Calculated properties

1. AlN in the NaCl (B1) structure containing 4.17% chromium on the metal sites, zero external stress, random alloy modelled by one Al<sub>46</sub>Cr<sub>2</sub>N<sub>48</sub> SQS: r2SCAN+rVV10 effective coordination number of Al 6.0, mean bond length of Al 2.019 Å, effective coordination number of Cr 6.0, mean bond length of Cr 2.052 Å, effective coordination number of N 6.0, mean bond length of N 2.020 Å